First-principles data

Formula & System & Functional & Remark & Result \\
\hline
α-cristobalite SiO$_{2}$(101) slab with 4.9 single Si–OH groups per square nanometer of surface & reaction O-SiH2(NEt2)* + NH2 → O-SiH(NEt2)* + NH3 (hydrogen abstraction by a radical; following O-H* + SiH2(NEt2)2 → O-SiH2(NEt2)* + HNEt2; the grafted Si is bonded to one O of the surface), cell area 1.63 nm² & HSE06-D3(BJ)//r2SCAN+rVV10 & not checked against measurements; no other adsorption site was searched & adsorption energy before reaction (negative if bound) -0.39 eV \\
Ge(100)-(2×1), with one H on each dimer atom & reaction Ge-H* + SiCl4 → Ge-SiCl3* + HCl (ligand exchange on a hydrogen-ended surface), 1.28 nm² cell & rev-vdW-DF2//r2SCAN+rVV10 & not checked against measurements & adsorption energy before reaction (negative if bound) -0.29 eV; reaction energy (from the separated reactants to the separated products) 0.20 eV; reaction energy (from the separated reactants to the adsorbed products, before desorption) 0.06 eV; desorption energy of the gaseous product 0.14 eV \\